Simulation summary

MgAl1.5Rh0.5O4 (No. 227), random-alloy phase | r2SCAN meta-GGA | heat of formation -2.82 eV atom⁻¹
Zn0.625Pt0.375O (No. 186), random-alloy phase | r2SCAN meta-GGA (remark: The cell didn't keep the structure that is given, since its atoms moved up to 1.5 Å from their sites, the atoms of one kind of site moved 0.52 Å together and it was strained by 6%, so its values are those of a distorted form) | heat of formation -0.98 eV atom⁻¹
Bi1.917Fe0.083S3 (No. 62), random-alloy phase | r²SCAN+rVV10 | heat of formation -0.44 eV atom⁻¹
Ti2In0.75Ga0.25N (No. 194), random-alloy phase | r2SCAN meta-GGA | heat of formation -1.23 eV atom⁻¹
Sc2.5Mn2.5Ge3 (No. 193), random-alloy phase | r2SCAN meta-GGA | heat of formation -0.51 eV atom⁻¹
Cu2Cd0.75Zn0.25GeSe4 (No. 121), random-alloy phase | r2SCAN meta-GGA | heat of formation -0.42 eV atom⁻¹
Ba5O11Ta2 (No. 15) | r2SCAN meta-GGA | heat of formation -3.05 eV atom⁻¹
MgSe0.111S0.889 (No. 216), random-alloy phase | r²SCAN+rVV10 | heat of formation -1.62 eV atom⁻¹
Gd0.75La1.25Sn2O7 (No. 227), random-alloy phase | r2SCAN meta-GGA | heat of formation -2.81 eV atom⁻¹
Cu2HgSnTeS3 (No. 121), random-alloy phase | r²SCAN+rVV10 | heat of formation -0.30 eV atom⁻¹
cobalt(II) tantalate (CoTa2O6) (No. 136) | r²SCAN+U | heat of formation -2.81 eV atom⁻¹
PbZr0.75Hf0.25O3 (No. 55), random-alloy phase | r2SCAN meta-GGA | heat of formation -2.72 eV atom⁻¹
Pb0.945Sn0.055S (No. 225), random-alloy phase | r²SCAN+rVV10 | heat of formation -0.66 eV atom⁻¹
AgInTe0.75S1.25 (I-42d), random alloy | r²SCAN+rVV10 | heat of formation -0.45 eV atom⁻¹
NbO4Ti (No. 8) | r2SCAN meta-GGA | heat of formation -3.04 eV atom⁻¹
V0.375Ti0.625O2 (No. 51), random-alloy phase | r²SCAN+U (remark: The cell didn't keep the structure that is given, since the atoms of one kind of site moved 0.10 Å together, so its values are those of a distorted form) | heat of formation -2.97 eV atom⁻¹
AsFSrZn (No. 129) | r2SCAN meta-GGA | heat of formation -2.12 eV atom⁻¹
BiBr4Te2 (No. 2) | r²SCAN+rVV10 | heat of formation -0.53 eV atom⁻¹
1T-platinum disulphide | r²SCAN+rVV10 | heat of formation -0.44 eV atom⁻¹ [observed: formation enthalpy = -108.8 kJ/mol]
BN0.75P0.25 (P21/m), random alloy | r²SCAN+rVV10 (remark: The cell didn't keep the structure that is given, since its atoms moved up to 1.9 Å from their sites and it was strained by 19%, so its values are those of a distorted form) | heat of formation -0.88 eV atom⁻¹
orthorhombic neptunium | r2SCAN meta-GGA | heat of formation 0.00 eV atom⁻¹
keutschite (AgAsCu2S4) | r2SCAN meta-GGA | heat of formation -0.24 eV atom⁻¹
Ni0.5Mg0.5O (No. 225), random-alloy phase | r²SCAN+U | heat of formation -2.15 eV atom⁻¹
α-MoO3 (Pnma) | r²SCAN+rVV10 | heat of formation -2.07 eV atom⁻¹ [observed: formation enthalpy = -180.3 kcal/mol (orthorhombic MoO3 type, 298 K)]